Calculated properties

Within DFT-PBEsol, rhombohedral ScInN2 (space group R-3m) (-1.6% biaxial strain in the (0001) plane) is found to have a strain normal to the (0001) plane of 0.916 %.

trigonal Ni2In3 (space group P-3m1) (+2% biaxial strain in the (0001) plane) was studied in DFT-PBE, where its strain normal to the (0001) plane equals -1.224 %.